First-principles data

| compound | case | functional | remark | result |
|---|---|---|---|---|
| C2H4* on Al/Co-terminated CoAl(110) | - | detailed balance with unit sticking on rev-vdW-DF2 | this method missed its lab check on binding energies | log10 k_des (s⁻¹) at 200 °C 2.4; log10 k_des (s⁻¹) at 300 °C 5.0; log10 k_des (s⁻¹) at 400 °C 6.7 |
| amorphous In-Ga-Zn oxide (In:Ga:Zn = 3:1:2) | 24 Zn atoms, defect-free, quenched sample 3 | DFT (r2SCAN) | not checked against measurements; a learned potential made the glass | SD over atoms of the Zn 1s chemical shift (initial state) 0.35 eV; lowest Zn 1s binding energy relative to the mean over Zn atoms (initial state) -0.64 eV; highest Zn 1s binding energy shift from the atoms' average in the initial-state approximation 0.74 eV |
| gas-phase reaction TaH3Cp2 → TaHCp2 + H2 | - | ωB97M(2)//PBE0-D3(BJ) | not checked against measurements | reaction enthalpy Δ_rH at T = 298 K 140.0 kJ/mol |
| reaction (CH3)3CNH2* + O* → CH3C(CH2)(CH3)NH2* + OH* on the W(110) surface | - | harmonic transition-state theory on optB88-vdW//rev-vdW-DF2 | the same calculation in rev-vdW-DF2 missed its lab check on barriers | lg(k_f/s⁻¹) at 200 °C, site-normalised, unit coverages -2.9; lg(k_f/s⁻¹) at 300 °C, site-normalised, unit coverages -0.3; lg(k_f/s⁻¹) at 400 °C, site-normalised, unit coverages 1.5; log10 of the backward rate constant in site⁻¹ s⁻¹ at 300 °C and unit coverages 6.7 |